Calculated properties

The reaction O-SiHCl(OH)* + H2O → O-SiH(OH)2* + HCl (co-reactant's ligand exchange; following O-H* + SiHCl3 → O-SiHCl2* + HCl and then O-SiHCl2* + H2O → O-SiHCl(OH)* + HCl; the grafted Si is bonded to one O of the surface) on α-cristobalite SiO$_{2}$(101) at a hydroxyl coverage of 4.9 nm⁻² (one OH per silanol Si) (simulation cell of area 1.63 nm²) was studied in HSE06-D3(BJ)//r²SCAN+rVV10 (remark: r2SCAN+rVV10 missed its lab check on barriers; a higher saddle may lie on the way), where its activation barrier (from the adsorbed state) equals 1.04 eV, its transition-state energy (relative to the separated reactants) equals 0.28 eV and its reverse barrier (from the adsorbed products) equals 0.70 eV.